Simulation summary

Calculations on an In atom (neighbours O at 2.07, 2.10, 2.11, 2.16 and 2.17 Å; nearest metal Zn at 3.01 Å; 4.92 Å from the defect) at an O vacancy (charge +1; the missing O was bonded to 2 In and 1 Ga; nearest metals Ga at 1.7 Å, In at 1.9 Å, In at 2.4 Å, Zn at 3.2 Å and Zn at 3.3 Å) in a-InGaZnO$_{4}$ (cooling rate 3 K/ps) with HSE06 on r²SCAN geometries (remark: not checked against measurements; a learned potential made the glass; this method's Ga and In couplings were 30 to 70% too small in two measured radicals; the isotropic part lacks core polarization; this form is never the stable one in HSE06) yield an isotropic ¹¹⁵In HFCC of 38.5 MHz, a ¹¹⁵In HFCC (smallest-magnitude principal component) of 33.9 MHz, a ¹¹⁵In hyperfine coupling tensor principal component (intermediate in magnitude) of 34.7 MHz and a ¹¹⁵In A-tensor principal value (largest by absolute value) of 47.0 MHz.